When a substitutional Cr impurity at the Sn site in stannite Cu2CdSnSe4 (1 of 4 replaced) is calculated with HSE06, the calculated widest gap near the Fermi level is 0.449 eV, the calculated gap between filled and empty levels is 0.449 eV, the net spin moment of the cell is 2 μB and the largest spin moment on one atom is 2.953 μB. Experimentally, undoped Cu2CdSnSe4 (tetragonal, I-42m) has a band gap of 0.89 eV.
We ran r²SCAN on a neutral Al-on-Mg antisite (6-fold site) in Mg2GaAl3O8 (R3m) (56 atoms per supercell) and found that its calculated widest gap near the Fermi level is 4.265 eV and its calculated gap between filled and empty levels is 0.000 eV.